DFT results

HgAt2 (I-42d) was studied in hybrid DFT (HSE06), where its enthalpy of formation equals -0.67 eV/atom.
Within DFT-PBEsol, rhombohedral sodium magnesium tin chloride Na2MgSnCl6 (R3) is found to have an enthalpy of formation of -1.62 eV/atom.
Within N12, Zr3TiSe8 (Imm2) (remark: doubtful: it includes the strain energy of another functional's geometry) is found to have an enthalpy of formation of -1.02 eV/atom.
Sn2Ge5Se7 (R-3m) was studied in MACE-MPA-0 (machine-learned potential), where its enthalpy of formation equals -0.27 eV/atom.
Within r2SCAN+rVV10, trigonal Ti2MoSe2Te4 (P3m1) is found to have an enthalpy of formation of -0.64 eV/atom.
Within r2SCAN+D3(BJ), orthorhombic indium telluride In2Te3 (Imm2) is found to have an enthalpy of formation of -0.42 eV/atom. In experiments on In2Te3 (β, F-43m), the formation enthalpy is -199 kJ/mol, or -0.412 eV/atom.
Pb4CaTe5 (R-3m) was studied in TM (remark: doubtful: it includes the strain energy of another functional's geometry), where its enthalpy of formation equals -0.64 eV/atom.
IrCoPb2 (P4/mmm) was studied in DFT-PBEsol, where its enthalpy of formation equals 0.57 eV/atom.
Within DFT (r2SCAN), hexagonal Ni2AgCuIn2 intermetallic (P-6m2) is found to have an enthalpy of formation of 0.12 eV/atom.
Within vdW-DF3-opt2, Na2AgBiS4 (I-4) (remark: doubtful: it includes the strain energy of another functional's geometry) is found to have an enthalpy of formation of -0.49 eV/atom.
orthorhombic La2Pd2Ag intermetallic (Cmmm) was studied in MACE-MPA-0 (machine-learned potential), where its enthalpy of formation equals -0.71 eV/atom.
Nb2TiZr2N5 (R3m) was studied in DFT (r2SCAN), where its enthalpy of formation equals -1.64 eV/atom.
Y2TiPd6 (P6/mmm) was studied in MACE-MPA-0 (machine-learned potential), where its enthalpy of formation equals -0.53 eV/atom.
Within DFT (r2SCAN), monoclinic Ga2Sc2Se3Te3 (P2/m) (remark: doubtful: it includes the strain energy of another functional's geometry) is found to have an enthalpy of formation of -1.03 eV/atom.
orthorhombic potassium aluminum telluride KAlTe2 (Immm) was studied in DFT (r2SCAN), where its enthalpy of formation equals -0.89 eV/atom.
Within DFT (r2SCAN), monoclinic NbWS2Se2 (Pm) (remark: doubtful: it includes the strain energy of another functional's geometry) is found to have an enthalpy of formation of -0.92 eV/atom.
monoclinic Ba2Na2Te2Se (C2/m) was studied in PET-OMat-S (machine-learned potential), where its enthalpy of formation equals -1.41 eV/atom.
PbMn2F6 (P-31m) (spins ferromagnetic) was studied in DFT (r2SCAN), where its enthalpy of formation equals -2.79 eV/atom.
Within hybrid DFT (HSE06), trigonal yttrium scandium aluminum nitride YSc4AlN6 (P3m1) is found to have an enthalpy of formation of -1.84 eV/atom.
Within DFT (LDA), AgScPt2Ga2 (P-3m1) (remark: doubtful: it includes the strain energy of another functional's geometry) is found to have an enthalpy of formation of -0.75 eV/atom.
Within HSE06+D3(BJ), trigonal W3MoS7Te (P3m1) (remark: doubtful: it includes the strain energy of another functional's geometry) is found to have an enthalpy of formation of -0.85 eV/atom.
orthorhombic Mn5Ru intermetallic (Amm2) was studied in DFT-PBEsol, where its enthalpy of formation equals -0.01 eV/atom.
Within rVV10, trigonal TaW2Se4Te2 (P3m1) is found to have an enthalpy of formation of -0.32 eV/atom.
orthorhombic lithium iron nitride Li4FeN2 (Immm) was studied in r2SCAN+rVV10, where its enthalpy of formation equals -0.37 eV/atom.
Within rVV10, trigonal VW2Se4Te2 (P3m1) is found to have an enthalpy of formation of -0.34 eV/atom.
Within r2SCAN-L, tetragonal magnesium lithium tin sulfide MgLi2SnS4 (I-42m) is found to have an enthalpy of formation of -1.20 eV/atom.
tetragonal Pt4Ni3PdAu4Ga4 (I4mm) was studied in TM (remark: doubtful: it includes the strain energy of another functional's geometry), where its enthalpy of formation equals -0.33 eV/atom.
tetragonal Sr4ZnCdGe4O2S12 (P-4) was studied in DFT (r2SCAN), where its enthalpy of formation equals -1.45 eV/atom.
Within optB88-vdW, HfTiW2Si4 (Pmmm) (remark: doubtful: it includes the strain energy of another functional's geometry) is found to have an enthalpy of formation of -0.05 eV/atom.
HfZr5N5 (C2/m) was studied in LAK (remark: doubtful: it includes the strain energy of another functional's geometry), where its enthalpy of formation equals -1.69 eV/atom.
hexagonal Fe2Pd7 intermetallic (P-62m) was studied in DFT-PBEsol, where its enthalpy of formation equals -0.04 eV/atom.
hexagonal lead rhodium oxide PbRhO3 (P63/mmc) was studied in MACE-MPA-0 (machine-learned potential), where its enthalpy of formation equals -0.86 eV/atom.